Computed values

| Crystal | Case | Theory | Remark | Initial-state O 1s binding-energy shift (relative to its element's mean in the defect-free film) [eV] | Initial-state O 1s binding-energy shift (relative to the same atom without the defect) [eV] |
|---|---|---|---|---|---|
| InGaZnO₄ in the amorphous state | O atom (bonded to 3 In and 1 Ga; 2.62 Å from the defect) at interstitial H (charge -1; as H on metal; nearest metals Zn at 1.6 Å, Zn at 1.8 Å, In at 2.7 Å, In at 2.7 Å and Zn at 3.2 Å) | r²SCAN | not checked against measurements; a learned potential made the glass; usually not the lowest form at this charge; includes a lasting rearrangement of the glass; without the cell's charged background, about 0.2 eV higher per unit of positive charge; with the core hole its sign may differ | -0.26 | -0.05 |